Computed values

Crystal, Case, Method, Remark, Transition level above valence band of amorphous InGaZnO4 (0/-1) [eV]
Ga-site Cu near the a-SiO2/a-InGaZnO4 interface, 2.8 Å into the amorphous InGaZnO4 from interface 1, HSE06 hybrid DFT, one site in one model; a metastable level; the glass itself may hold the carrier; includes a wider rearrangement of the stack, 0.89